When YAu3Al2 (space group Cmmm) is calculated with DFT-r2SCAN, the L* (CIELAB colour) is 75, the a* coordinate in CIELAB color space is 4, the b* (CIELAB color) is -2 and the C*ab is 5.
We ran DFT-r2SCAN on Pd8Sn2B (space group Immm) and found that its L* (CIELAB colour) is 79, its a* coordinate in CIELAB color space is 0.00, its b* (CIELAB color) is 3 and its C*ab is 3.
We ran DFT-r2SCAN on NbRh3In2 (space group P4/mmm) and found that its L* (CIELAB colour) is 79, its a* coordinate in CIELAB color space is 1, its b* (CIELAB color) is 6 and its C*ab is 6.
When YTi2Pd8 (space group C2/m) is calculated with DFT-r2SCAN, the L* (CIELAB colour) is 78, the a* coordinate in CIELAB color space is 0.00, the b* (CIELAB color) is 1 and the C*ab is 1.